First-principles data

CdSe (C2/m), no spin
functional: hybrid DFT (HSE06)
calculated smallest direct gap: 0.86 eV
calculated density: 6.87 g/cm³
experiment: CdSe (P63mc): density = 5.74 g/cm³ (300 K); CdSe (hexagonal, P63mc): band gap = 1.74 eV

Li4Be3ZnSb4 (I-42m, #121)
functional: hybrid DFT (HSE06)
calculated smallest direct gap: 1.50 eV
calculated Eg (with SOC): 1.13 eV

CsLa(CO3)2 (C2/c, #15)
functional: hybrid DFT (HSE06)
calculated smallest direct gap: 6.08 eV
calculated Eg (with SOC): 6.09 eV

B2SbAs (I-42d, #122)
functional: HSE06+D3
calculated smallest direct gap: 1.53 eV
calculated Eg (with SOC): 1.38 eV
calculated density: 6.01 g/cm³
formation energy with respect to competing phases: 232 meV per atom